DFT results

rhombohedral InAlO$_3$ (11$\bar{2}$0) (R3c, No. 161) (10.4 Å thick) was studied in RPBE, where its electron affinity χ equals 4.63 eV.
Within PBE0@PBE, a sheet of PtPdSe2S2 (remark: doubtful) is found to have an electron affinity χ of 3.96 eV.
Within GGA-PBEsol, a thin (0001)-oriented layer of silica (~13 Å thick) is found to have an electron affinity χ of 4.61 eV.
trigonal Cd$_3$S$_2$Se (11$\bar{2}$0) (P3m1, No. 156) (4.3 Å thick) was studied in DFT-LDA, where its electron affinity χ equals 4.12 eV.
Within DFT-LDA, a two-dimensional (2D) nanosheet of orthorhombic WMoS$_4$ (Pmmn, No. 59) (thickness of 2 layers) is found to have an electron affinity χ of 4.31 eV.
rock-salt magnesium sulfide (110) (Fm$\bar{3}$m, No. 225) (20.1 Å thick) was studied in PBEsol+D3(BJ), where its electron affinity χ equals 3.29 eV.
Within HSE06@PBE, β-TaNO (001) (7.7 Å thick) is found to have an electron affinity χ of 4.44 eV.
Within HSE, a two-dimensional (2D) nanosheet of gallium telluride is found to have an electron affinity χ of 3.51 eV.
tetragonal GeSiO$_4$ (110) (I4$_1$md, No. 109) (8.6 Å thick) was studied in r²SCAN+rVV10, where its electron affinity χ equals 5.03 eV.
Within GGA-PBEsol, orthorhombic CsAuO (100) (Cmcm, No. 63) (8.7 Å thick) is found to have an electron affinity χ of 1.86 eV.
A thin (010)-oriented layer of zirconia (~10 Å thick) was studied in DFT-LDA, where its electron affinity χ equals 4.39 eV.
cubic silver oxide (111) (5.4 Å thick) was studied in HSE, where its electron affinity χ equals 4.37 eV.
The (001) surface of HfO2 (Pbca) (10.2 Å film) was studied in DFT-LDA, where its electron affinity χ equals 4.12 eV. Measurements on HfO2 (phase not stated) find an electron affinity of 2.5 eV.
Within GGA-PBEsol, orthorhombic Si$_3$C$_2$Ge (100) (Imm2, No. 44) (9.4 Å thick) is found to have an electron affinity χ of 4.80 eV.
hexagonal cesium magnesium chloride (11$\bar{2}$0) (P6$_3$/mmc, No. 194) (7.4 Å thick) was studied in GGA-PBEsol, where its electron affinity χ equals 1.30 eV.
Within r²SCAN, a free-standing 2D crystal of NbSeSBr₂ (C2/m) (1 layer) is found to have an electron affinity χ of 4.34 eV.